Simulation summary

Task: estimate the r2SCAN+rVV10 result for a (110) slab of monoclinic (CO$_2$)(TeF$_6$) (P2/m, no. 10).
Answer: E$_{vac}$ − E$_{VBM}$ 9.35 eV

Q: What does r2SCAN+rVV10 give for the (210) surface of HgCd3Te4 (P-43m)?
A: The E$_{surf}$ is 0.37 J m-2.

Task: estimate the the study of a defect (r2SCAN+rVV10, against HSE06's band edges) result for a hydrogen interstitial (H$_\text{i}$) in orthorhombic silicon monoselenide (Cmc2$_1$, no. 36).
Answer: mid-gap defect formation energy in the most favourable chemical-potential limit 1.58 eV

Task: estimate the r²SCAN result for orthorhombic Cu$_2$NiSi (Cmce, no. 64).
Answer: bulk modulus K 167 GPa

Task: estimate the HSE06 result for HgBeF4 (I41/a).
Answer: calculated energy gap 4.74 eV

Q: What does r²SCAN give for Lu2O2(CN2) (P-3m1)?
A: The ρ is 7.65 g cm⁻³, the energy relative to competing phases is -46 meV atom⁻¹ and the atomisation energy per atom is 6.87 eV per atom.

Task: estimate the HSE06 result for CsSc3Nb2W2O16 (P2/c).
Answer: atomic volume 12.9 A^3/atom

Q: What does r²SCAN give for Zr3Fe5Al (P63/mmc)?
A: The heat of formation is -0.27 eV per atom.

Experimentally, TaN (hexagonal) has a density of 14.35 g/cm³ (X-ray). Experimentally, TaN (hexagonal, P-62m) has a cohesive energy of 7.8 eV per atom (atomization enthalpy at 298 K, thermochemical cycle).
Task: estimate the r²SCAN result for cubic tantalum mononitride (Pm$\bar{3}$m, no. 221).
Answer: ρ 12.83 g cm⁻³, atomisation energy per atom 7.21 eV per atom and D(E$_F$) 0.767 per eV per atom

When FeSe2 (orthorhombic, Pnnm) is measured, the band gap is 1.0 eV.
Task: estimate the HSE06 result for FeSe2 (P21/c).
Answer: calculated energy gap 1.76 eV

Task: estimate the r²SCAN result for hexagonal In$_2$Zr$_6$P$_3$S$_6$ (P6$_3$/m, no. 176).
Answer: net magnetization 0.00 μB per atom

Q: What does HSE06 give for orthorhombic Sr$_2$BiVO$_6$ (Cmc2$_1$, no. 36)?
A: The calculated energy gap is 4.18 eV.

Task: estimate the r²SCAN result for tetragonal MgTaAl$_2$(001) surface (P4/mmm, no. 123).
Answer: vacuum work function 3.13 eV

Q: What does DD-r2SCANH with spin-orbit coupling give for Lu2CdSe4 (Fd-3m)?
A: The E$_g$^dir − E$_g$ (DD-r2SCANH) is 0.00 eV.

Q: What does r2SCAN+rVV10 give for cubic Nd$_3$SbTe$_3$ (P2$_1$3, no. 198)?
A: The heat of formation is -1.64 eV per atom.

Q: What does r2SCAN+rVV10 give for orthorhombic Ba$_2$Ca$_2$Sn$_3$O$_{10}$ (Cmce, no. 64)?
A: The heat of formation is -2.61 eV per atom.

Task: estimate the r²SCAN result for cubic Hf$_6$NiPd (Pm$\bar{3}$, no. 200).
Answer: ρ 13.32 g cm⁻³, energy relative to competing phases 193 meV atom⁻¹, atomisation energy per atom 5.99 eV per atom and D(E$_F$) 1.08 per eV per atom

Q: What does r2SCAN+rVV10 give for NaSc36As32Te8 (P3m1)?
A: The atomic volume is 22.4 A^3/atom.

Q: What does r2SCAN+rVV10 give for rhombohedral LaY$_2$O$_4$ (R$\bar{3}$m, no. 166)?
A: The bulk modulus K is 148 GPa.

Q: What does r²SCAN give for Hf4Os5Si (P4/mmm)?
A: The net magnetization is 0.00 μB per atom.

Task: estimate the r²SCAN result for tetragonal SrRhGe$_3$(101) surface (I4mm, no. 107).
Answer: E$_{surf}$ 1.01 J m-2

Q: What does HSE06 give for cubic Ag$_3$NbSe$_2$S$_2$ (F$\bar{4}$3m, no. 216)?
A: The heat of formation is -0.57 eV per atom.

Q: What does r2SCAN+rVV10 give for orthorhombic CsCdThPSe$_2$ (Cmcm, no. 63)?
A: The atomic volume is 31.3 A^3/atom.

Q: What does r²SCAN give for orthorhombic BaRh$_3$O$_6$ (Cmcm, no. 63)?
A: The heat of formation is -1.42 eV per atom.

Task: estimate the r²SCAN result for tetragonal Ba$_2$Sc$_8$Ir$_5$Cu$_3$ (I4/mmm, no. 139).
Answer: heat of formation -0.66 eV per atom

Task: estimate the PBEsol result for trigonal BaSe$_3$S$_4$ (P3, no. 143).
Answer: atomic volume 26.8 A^3/atom

Task: estimate the HSE06 result for triclinic Li$_4$Mg$_2$GeSi$_3$Te$_4$S$_8$ (P1, no. 1).
Answer: calculated energy gap 2.16 eV

Q: What does r²SCAN give for tetragonal NaPd$_4$(312) surface (I4/m, no. 87)?
A: The E$_{surf}$ is 0.99 J m-2.

Q: What does r²SCAN give for orthorhombic Nb$_2$SnB$_3$ (Cmmm, no. 65)?
A: The atomic volume is 12.9 A^3/atom.

Task: estimate the r2SCAN+rVV10 result for cubic Li$_2$FeO$_4$ (Fd$\bar{3}$m, no. 227).
Answer: bulk modulus K 84 GPa

Q: What does r²SCAN give for 3R-indium monoselenide(11$\bar{2}$0) surface?
A: The E$_{surf}$ is 0.62 J m-2.

Q: What does r2SCAN+U, quasi-harmonic to first order give for tetragonal barium cuprate (P4$_2$/mmc, no. 131)?
A: The directionally averaged coefficient of linear thermal expansion α$_L$ at 300 K from r2SCAN+U is 11.7 ppm/K, the r²SCAN+U average coefficient of linear thermal expansion between 300 and 1000 K is 12.9 ppm/K, the average Grüneisen parameter at 300 K (r2SCAN+U) is 1.60, the isochoric thermal pressure coefficient γ$_V$ at 300 K from r2SCAN with a Hubbard U correction is 3.81 MPa/K, the r2SCAN+U a-axis linear CTE at 300 K is 11.9 ppm/K and the α$_b$ at 300 K from r2SCAN+U is 11.9 ppm/K.